Calculations on interstitial O near the interface of SiO2 on the polar faces of 4H-SiC (model 3) (1.0 Å into the amorphous SiO2 from interface 1, the Si face, (0001), of 4H-SiC against SiO2, bonded to 2 Si at charge 0, bonded to 2 Si at charge -2, Fermi level at the VBM of 4H-SiC, against O2 molecules) with DFT-HSE06 (remark: one site in one model; its rebonding leaves an atom further out short of a bond; the defect moves or rebonds away from this site; not checked against measurements) yield a formation energy (charge -1) of 0.74 eV.

With optB88-vdW//rev-vdW-DF2, we obtain for Al(Me-amd)(C2H5) adsorbed on Al/Cu-terminated θ-CuAl2(101) (Me-amd: N,N'-dimethylacetamidinate) (remark: the same calculation in rev-vdW-DF2 missed its lab check) a formation energy (against Al(s), CH4(g), NH3(g) and H2(g)) of 3.17 eV.

With HISS, we obtain for nitrogen substituting for oxygen near the interface of amorphous HfO2 on amorphous In3GaZn2O8 (0.5 Å into the amorphous HfO2 from interface 1, at a site bonded to 2 Hf + 1 In + 1 Zn, Fermi level at the VBM of amorphous In3GaZn2O8, against N2 molecules and O2 molecules) (remark: one site in one model; not checked against measurements) a formation energy (charge 0) of 5.41 eV and a formation energy (charge -1) of 6.74 eV.

Calculations on Ir(CH2CHCHCH2)Cp adsorbed on Ir(211) precovered with 7.7 CO per nm² (1.82 nm² cell) with optB88-vdW//rev-vdW-DF2 (remark: the same calculation in rev-vdW-DF2 missed its lab check on clean surfaces) yield a formation energy (against Ir(CH2CHCHCH2)Cp(g)) of -2.95 eV and a change in adsorption energy from the clean surface (positive if weaker) of 1.34 eV.

With optB88-vdW//rev-vdW-DF2, we obtain for CH3CH2O on the (111) face of rhodium precovered by N,N′-dimethylacetamidinate at 2.5 per nm² (1.57 nm² cell, Me-amd: N,N'-dimethylacetamidinate) (remark: the same calculation in rev-vdW-DF2 missed its lab check on clean surfaces) a formation energy (against CH4(g), H2O(g) and H2(g)) of 1.09 eV.

With DFT-HSE06, we obtain for a near-interface interstitial H atom in the Al2SiO5-on-GaN(0001) stack (2.8 Å into a-Al2SiO5 from interface 2, N-face GaN(000-1)/a-Al2SiO5, bonded to 1 O for q = +1, to 1 Al for q = -1, E_F = VBM of GaN, relative to H2 molecules) (remark: one site in one model; not checked against measurements) a formation energy (charge +1) of -2.44 eV and a formation energy (charge 0) of 2.36 eV.

Calculations on Ir(CH2CHCH2) on Al/Ir-terminated IrAl(110) with 5.9 preadsorbed AlCl per nm² (slab cell with a surface area of 1.02 nm²) with r²SCAN+rVV10//rev-vdW-DF2 (remark: the same calculation in rev-vdW-DF2 missed its lab check on clean surfaces; an adsorbed state may be short-lived) yield a formation energy (against Ir(s), CH4(g) and H2(g)) of 1.85 eV and a change in adsorption energy from the clean surface (positive if weaker) of -1.44 eV.

Calculations on interstitial O in amorphous In-Ga oxide (In:Ga = 1:1) (at a site where it rests at charge 0 as a peroxide ion, with O bonded to Ga at 1.91 Å, In at 2.38 Å, and O bonded to In at 2.12 Å, In at 2.13 Å, Fermi level at the conduction band minimum, against ½O2) with DFT-HSE06 (remark: a learned potential made the glass; not checked against measurements, and a related check on crystals missed; one site in one model) yield a formation energy (charge 0) of 1.03 eV and a formation energy (charge -2) of -0.38 eV.

Calculations on SiI on Co/Si-terminated CoSi2(110) with RPBE//rev-vdW-DF2 (remark: the same calculation in rev-vdW-DF2 missed its lab check) yield a formation energy (against SiH4(g), HI(g) and H2(g)) of -1.40 eV.

With RPBE//rev-vdW-DF2, we obtain for Ni(CH2CHCH2)Cp adsorbed on Ni-terminated δ-Ni2Si(100) (axes b < a < c) precovered with 1.9 CH2CHCH2 per nm² (slab cell with a surface area of 1.05 nm²) (remark: the same calculation in rev-vdW-DF2 missed its lab check on clean surfaces) a formation energy (against Ni(CH2CHCH2)Cp(g)) of 0.56 eV.

With rev-vdW-DF2, we obtain for RuHCl(CO)3 on Al/Ru-terminated RuAl(110) (remark: this method missed its lab check) a formation energy (against Ru(s), CH4(g), H2O(g), HCl(g) and H2(g)) of 1.69 eV.

With DFT-r2SCAN, we obtain for interstitial Na near the interface of HfO2/SiO2 on Si(001) (model 2) (2.8 Å into the amorphous SiO2 from interface 3, the second interface of SiO2 with HfO2, bonded to 2 O at charge +1, Fermi level at the VBM of Si, against bcc Na) (remark: one site in one model; not checked against measurements) a formation energy (charge +1) of -2.13 eV.